DFT results

HSE06 ΔSCF gives a Ga atom (bonded to 4 O at 1.89 to 2.01 Å and 1 S at 2.24 Å; bonded to the added S; 0.7 Å into the amorphous InGaZnO4 from the interface) at an O vacancy with added S (charge 0; 2.6 Å into the amorphous InGaZnO4 from the interface) in a stack of amorphous Al2O3 on amorphous InGaZnO4 (remark: atoms' shifts narrowly missed their lab check; one small model of the interface) a Ga 2p core-level shift with respect to the mean binding energy in the interior of a-InGaZnO4 without the defect of -0.14 eV.

r2SCAN ΔSCF gives a Ga atom (neighbours O at 1.86, 1.89 and 1.90 Å; H at 1.54 Å; nearest metal Ga at 3.09 Å; 1.54 Å from the defect) at an O vacancy holding one H (charge -1; as H on metal; the missing O was bonded to 3 Ga; nearest metals Ga at 1.7 Å, Ga at 1.8 Å, Ga at 2.2 Å, In at 3.2 Å and Ga at 3.4 Å) in amorphous In-Ga oxide (In:Ga = 1:5) (remark: not checked against measurements; a learned potential made the glass; metals trap two of the electrons, and in HSE06 such forms are almost never as stable as charge +1; without the cell's charged background, about 0.2 eV higher per unit of positive charge) a Ga 2p core-level binding energy shift relative to the Ga average in the defect-free film of 0.26 eV.

HSE06 ΔSCF on r2SCAN geometries predicts that a Ga atom (with a share of the trapped electrons; neighbours O at 1.89, 1.92 and 2.00 Å; nearest metal In at 2.75 Å; 1.61 Å from the defect) at an O vacancy with one H 2.3 Å away (charge -1; as H on metal; the missing O was bonded to 1 In, 2 Ga and 1 Zn; the metals nearest to the vacant site are Ga at 1.6 Å, In at 1.7 Å, Ga at 2.5 Å, Zn at 2.6 Å and In at 3.7 Å) in amorphous In-Ga-Zn oxide (In:Ga:Zn = 1:2:1) (remark: not checked against measurements; a learned potential made the glass; metals trap two of the electrons, and in HSE06 such forms are almost never as stable as charge +1; without the cell's charged background, about 0.2 eV higher per unit of positive charge) has a Ga 2p core-level binding energy shift relative to the Ga average in the defect-free film of -0.93 eV.

HSE06 ΔSCF predicts that a Ga atom (bonded to 3 N at 1.85 to 1.88 Å; 2.4 Å from the defect's centre; 4.6 Å into the GaN from the interface) (the higher in binding energy of 2 such) at an N vacancy (charge +3; 3.4 Å into the GaN from the interface) in a stack of SiO2 on (1-100) GaN (remark: atoms' shifts narrowly missed their lab check; one small model of the interface) has a Ga 2p CLS vs. the mean BE in the defect-free GaN interior of 2.16 eV.

HSE06 ΔSCF on r2SCAN geometries gives a Ga atom (neighbours O at 1.83, 1.84 and 1.86 Å; H at 1.54 Å; nearest metal In at 2.94 Å; 1.54 Å from the defect) at an O vacancy with one H 3.4 Å away (charge -1; as H on metal; the missing O was bonded to 2 In, 1 Ga and 1 Zn; the metals nearest to the vacant site are In at 1.9 Å, In at 1.9 Å, In at 2.5 Å, Zn at 2.5 Å and Ga at 3.3 Å) in a-InGaZnO (In:Ga:Zn = 3:1:1) (remark: not checked against measurements; a learned potential made the glass; metals trap two of the electrons, and in HSE06 such forms are almost never as stable as charge +1; without the cell's charged background, about 0.2 eV higher per unit of positive charge) a Ga 2p core-level binding energy shift relative to the Ga average in the defect-free film of -0.68 eV.

LAK ΔSCF on r2SCAN geometries predicts that a Ga atom (neighbours O at 1.94, 1.95, 1.99, 2.13 and 2.14 Å; H at 1.66 Å; nearest metal Zn at 2.63 Å; 1.66 Å from the defect) at an O vacancy holding two H (charge 0; as two H on metals; the missing O was bonded to 3 Ga and 1 Zn; nearest metals Ga at 1.7 Å, Ga at 2.0 Å, Ga at 2.4 Å, Zn at 2.7 Å and Ga at 3.5 Å) in a-InGaZnO (In:Ga:Zn = 1:4:1) (remark: not checked against measurements; a learned potential made the glass) has a Ga 2p core-level binding energy shift relative to the Ga average in the defect-free film of -0.35 eV.

r2SCAN ΔSCF on HSE06 geometries predicts that a Ga atom (bonded to 3 N at 1.86 to 1.87 Å; 2.4 Å from the defect's centre; 3.4 Å into the GaN from the interface at the Ga face (0001) of GaN) at an N vacancy (charge +3; 4.2 Å into the GaN from the interface at the Ga face (0001) of GaN) in a stack of fully strained Al0.25Ga0.75N on (0001) GaN (remark: atoms' shifts narrowly missed their lab check; one small model of the interface; the alloy is an ordered stand-in; a final state kept from drawing electrons into an empty level) has a Ga 2p CLS vs. the mean BE in the defect-free GaN interior of 1.84 eV.

r2SCAN ΔSCF predicts that a Ga atom (with a share of the trapped electrons; neighbours O at 1.85, 1.88 and 1.90 Å; nearest metal Zn at 2.49 Å; 4.39 Å from the defect) at interstitial H (charge -1; as a hydroxyl; nearest metals Ga at 2.3 Å, Zn at 2.4 Å, Ga at 2.5 Å, Ga at 2.5 Å and Zn at 2.7 Å) in a-GaZnO (Ga:Zn = 2:1) (remark: not checked against measurements; a learned potential made the glass; metals trap two of the electrons; includes a lasting rearrangement of the glass; without the cell's charged background, about 0.2 eV higher per unit of positive charge) has a Ga 2p core-level binding energy shift relative to the Ga average in the defect-free film of -0.47 eV.

r2SCAN ΔSCF on HSE06 geometries gives a Ga atom (bonded to 4 O at 1.85 to 1.97 Å; 3.0 Å from the defect's centre; 0.1 Å into the amorphous Al2O3 from the interface) at an O vacancy (charge +2; 1.9 Å into the amorphous Al2O3 from the interface) in a stack of bilayer of a-Al2O3 on top of a-InGa3Zn2O8 (remark: atoms' shifts narrowly missed their lab check; one small model of the interface) a defect-induced shift in the Ga 2p binding energy of the same atom of 0.84 eV.

HSE06 ΔSCF on r2SCAN geometries predicts that a Ga atom (with a share of the trapped electrons; neighbours O at 1.99, 2.05, 2.06 and 2.18 Å; nearest metal Ga at 2.64 Å; 1.58 Å from the defect) at an O vacancy with one H 2.1 Å away (charge -1; as H on metal; the missing O was bonded to 2 Ga and 1 Zn; the metals nearest to the vacant site are Ga at 1.6 Å, Zn at 1.9 Å, Ga at 1.9 Å, Ga at 2.7 Å and Zn at 3.4 Å) in amorphous In-Ga-Zn oxide (In:Ga:Zn = 2:1:1) (remark: not checked against measurements; a learned potential made the glass; it may ionize in a larger cell; metals trap two of the electrons, and in HSE06 such forms are almost never as stable as charge +1; without the cell's charged background, about 0.2 eV higher per unit of positive charge) has a Ga 2p core-level binding energy shift relative to the Ga average in the defect-free film of -0.27 eV.

HSE06 ΔSCF gives a Ga atom (bonded to 1 F at 2.02 Å and 3 As at 2.43 to 2.50 Å; bonded to the added F; 1.4 Å into the In0.5Ga0.5As from the interface) at a Ga dangling bond (backed by three As) with added F (charge 0; 0.6 Å into the In0.5Ga0.5As from the interface) in a stack of Al2O3 on (110) In0.5Ga0.5As (remark: atoms' shifts narrowly missed their lab check; one small model of the interface; the alloy is an ordered stand-in) a defect-induced shift in the Ga 2p binding energy of the same atom of 0.84 eV.

r2SCAN ΔSCF on HSE06 geometries gives a Ga atom (bonded to 3 O at 1.85 to 1.92 Å and 1 In at 2.77 Å; 1.5 Å from the defect's centre; 6.8 Å into the amorphous InGaZnO4 from the interface) at an O vacancy (charge 0; 6.3 Å into the amorphous InGaZnO4 from the interface) in a stack of bilayer of a-HfO2 on top of a-InGaZnO4 (remark: atoms' shifts narrowly missed their lab check; one small model of the interface; includes a wider rearrangement of the stack) a defect-induced shift in the Ga 2p binding energy of the same atom of -0.39 eV.

HSE06 ΔSCF on r2SCAN geometries predicts that a Ga atom (with a share of the trapped electrons; neighbours O at 1.94, 1.95, 2.03 and 2.05 Å; nearest metal Ga at 2.47 Å; 2.64 Å from the defect) at interstitial H (charge -1; as a hydroxyl; nearest metals Zn at 2.4 Å, Zn at 2.5 Å, Ga at 2.6 Å, Zn at 2.7 Å and Ga at 2.9 Å) in a-GaZnO (Ga:Zn = 1:1) (remark: not checked against measurements; a learned potential made the glass; metals trap two of the electrons; without the cell's charged background, about 0.2 eV higher per unit of positive charge) has a Ga 2p core-level binding energy shift relative to the Ga average in the defect-free film of -0.49 eV.

LAK ΔSCF on r2SCAN geometries predicts that a Ga atom (with a share of the trapped electrons; neighbours O at 1.86, 1.90 and 1.91 Å; nearest metal Zn at 2.40 Å; 1.45 Å from the defect) at an O vacancy (charge 0; the missing O was bonded to 1 Ga and 3 Zn; nearest metals Ga at 1.4 Å, Zn at 1.7 Å, Zn at 2.0 Å, Zn at 2.3 Å and Zn at 3.4 Å) in a-GaZnO (Ga:Zn = 1:5) (remark: not checked against measurements; a learned potential made the glass) has a Ga 2p core-level binding energy shift relative to the Ga average in the defect-free film of -0.61 eV.

PBEsol ΔSCF on r2SCAN geometries gives a Ta_Ga center in CuAu-type GaInAs2 (In and Ga in alternate (001) planes (the real alloy is mostly random), charge +2, atom: Ga with 4 As at 2.46 to 2.56 Å, 4.2 Å from the defect) (remark: such values missed their lab check, which had only other elements; one k-point can split like atoms by about 0.3 eV; less sure, as charge may have moved towards the hole) a binding-energy shift of the Ga 2p photoemission peak from its position in the defect-free material of 0.41 eV.

LAK ΔSCF on r2SCAN geometries predicts that a Ga atom (neighbours O at 1.82, 1.84, 1.85 and 1.88 Å; nearest metal In at 3.09 Å) in amorphous In-Ga-Zn oxide (In:Ga:Zn = 4:1:1) (defect-free, quenched sample 5) (remark: not checked against measurements; a learned potential made the glass) has a Ga 2p core-level binding energy shift relative to the Ga average in the defect-free film of 0.05 eV.

HSE06 ΔSCF on r2SCAN geometries gives a Ga atom (neighbours O at 1.90, 1.92, 1.94 and 2.05 Å; H at 1.60 Å; nearest metal Ga at 2.80 Å; 1.6 Å from the defect) at two interstitial H from a split H2 (charge 0; as one H on metal and a hydroxyl; the metals nearest to either H are Ga at 1.6 Å, Ga at 2.4 Å, Ga at 2.5 Å, Zn at 2.8 Å and Ga at 3.0 Å) in amorphous Ga-Zn oxide (Ga:Zn = 5:1) (remark: not checked against measurements; a learned potential made the glass) a Ga 2p core-level binding energy shift relative to the Ga average in the defect-free film of -0.53 eV.

r2SCAN ΔSCF predicts that a Ga atom (neighbours O at 1.85, 1.87 and 1.87 Å; H at 1.58 Å; nearest metal Ga at 2.88 Å; 1.58 Å from the defect) at interstitial H (charge -1; as H on metal; nearest metals Ga at 1.6 Å, In at 2.3 Å, In at 2.9 Å, In at 3.5 Å and In at 3.6 Å) in a-InGaO (In:Ga = 2:1) (remark: not checked against measurements; a learned potential made the glass; usually not the lowest form at this charge; includes a lasting rearrangement of the glass; without the cell's charged background, about 0.2 eV higher per unit of positive charge) has a Ga 2p core-level binding energy shift relative to the Ga average in the defect-free film of -0.23 eV.

PBEsol ΔSCF on r2SCAN geometries predicts that the Sc_Ga-Va_N complex in wurtzite GaN (P63mc) (charge +1, atom: Ga with 3 N at 1.92 to 1.95 Å, 2.0 Å from the defect) (remark: such values missed their lab check, which had only other elements) has a binding-energy shift of the Ga 2p photoemission peak from its position in the defect-free material of 0.57 eV.

LAK ΔSCF on r2SCAN geometries gives a Ga atom (with a share of the trapped electrons; neighbours O at 1.87, 1.89 and 1.90 Å; nearest metal Zn at 2.63 Å; 1.89 Å from the defect) at an O vacancy holding one H (charge -1; as H on metal; the missing O was bonded to 1 Ga and 3 Zn; nearest metals Zn at 1.6 Å, Zn at 1.8 Å, Ga at 1.9 Å, Zn at 2.0 Å and In at 3.4 Å) in InGaZnO4 with an amorphous structure (remark: not checked against measurements; a learned potential made the glass; metals trap two of the electrons, and in HSE06 such forms are almost never as stable as charge +1; without the cell's charged background, about 0.2 eV higher per unit of positive charge) a Ga 2p core-level binding energy shift relative to the Ga average in the defect-free film of -0.51 eV.

r2SCAN ΔSCF predicts that the Ga_Ge-Sb_Ge complex in Ge-I (at the measured lattice, charge 0, atom: Ga with 3 Ge at 2.41 Å and 1 Sb at 2.61 Å, part of the defect) (remark: such values missed their lab check, which had only other elements; one k-point can split like atoms by about 0.3 eV) has a Ga 2p core-level binding energy shift relative to substitutional Ga on the Ge site in charge state -1 of 0.44 eV, a Ga 2p BE shift due to initial-state effects, relative to the Ga-on-Ge defect at q = -1 of 0.43 eV and a final-state screening term in ΔEB(Ga 2p) relative to Ga_Ge(q = -1) of 0.01 eV.